Calculated properties

Task: estimate the HSE result for Cd at the Al position (next to 3 Sb and 1 Se) in Al$_{5}$Sb$_{3}$Se$_{3}$ [No. 25] (site fraction 1/20).
Answer: calculated widest gap in the density of states around E$_{F}$ 1.136 eV and calculated E$_{LUMO}$ − E$_{HOMO}$ 0.000 eV

Task: estimate the HISS result for FrCoF$_{3}$ [No. 194].
Answer: calculated widest gap in the density of states around E$_{F}$ 5.316 eV, calculated E$_{LUMO}$ − E$_{HOMO}$ 5.316 eV and largest on-site spin moment 2.733 Bohr magnetons

Q: What does DFT-LDA give for the neutral Mg vacancy (site 2 of 3) in CaMg$_{5}$Sc$_{4}$ [No. 123] (cell size N$_{atoms}$ = 40)?
A: The density of states within about 0.4 eV of the Fermi energy is 1.101 states/eV per atom.

Task: estimate the GGA-PBEsol result for the neutral Rh vacancy in SrRhGa$_{3}$ [No. 107] (cell size N$_{atoms}$ = 25).
Answer: density of states within about 0.4 eV of the Fermi energy 0.520 states/eV per atom

Q: What does HSE give for the (001) facet of NbSn$_{2}$ [No. 139] (4.6 Å thick layer)?
A: The density of states within about 0.2 eV of the Fermi energy is 0.708 states/eV per atom.

Task: estimate the r²SCAN result for a neutral Ta vacancy in TaZn2Ga4 [I4/mmm] (28-atom cell, from the pure elements) (remark: doubtful).
Answer: formation energy 0.8 eV

Q: What does vdW-DF2 give for Ta$_{2}$ZnBr$_{2}$Cl$_{4}$ [No. 12] (remark: doubtful: it includes the strain energy of another functional's geometry)?
A: The energy of mixing ΔE$_{mix}$ (reference states: Ta$_{2}$ZnBr$_{6}$ and Ta$_{2}$ZnCl$_{6}$, both in space group C2/m) is 18.41 meV atom⁻¹.

Q: What does r²SCAN give for Y8C4Bi [C2/m]?
A: The formation enthalpy is -0.5 eV per atom.

Task: estimate the HLE17 result for a neutral Bi-on-Sn antisite in Ba3Sn2BiO9 [P-3m1] (30-atom cell).
Answer: density of states within about 0.4 eV of the Fermi energy 0.088 states/eV per atom

Q: What does optB88-vdW give for Y$_{2}$VIr$_{3}$ [No. 166]?
A: The density of states within about 0.4 eV of the Fermi energy is 0.591 states/eV per atom.

Q: What does r²SCAN give for the (10$\bar{1}$1) facet of Co$_{5}$Te$_{6}$ [No. 148] (5.4 Å thick layer)?
A: The E$_{surf}$ is 0.5 J/m2.

Task: estimate the r²SCAN result for In at the Zn position (site 3 of 3) in La$_{2}$CuZn$_{4}$Ga$_{3}$ [No. 21] (site fraction 1/12).
Answer: density of states within about 0.4 eV of the Fermi energy 0.399 states/eV per atom